DFT results

According to HSE06, HgAlGaSe2Te2 (space group C2) has an electron band mass of 0.17 mₑ.
At the PBEsol level, Ag2SnWO6 (space group R3) shows an electron band mass of 0.48 mₑ.
According to LMBJ, CsRbMgFeH6 (space group P3m1, No. 156) has an electron band mass of 2.59 mₑ.
According to rev-vdW-DF2, C2HgN2Se2 (space group C2/m) has an electron band mass of 0.67 mₑ.
According to r2SCAN, Sc3Y2Ga2N7 (space group R3m, No. 160) (at 3 GPa) has an electron band mass of 0.39 mₑ.
According to r2SCAN, RaBi2O6 (space group P-31m, No. 162) has an electron band mass of 0.41 mₑ.
At the rev-vdW-DF2 level, ordered Sn0.625Ge0.375O (space group P4mm, No. 99) (-1.2% biaxial strain in the (001) plane) shows an electron band mass of 0.28 mₑ.
At the PBEsol level, CsLuCdTe3 (space group Cmcm, No. 63) (remark: doubtful) shows an electron band mass of 0.37 mₑ.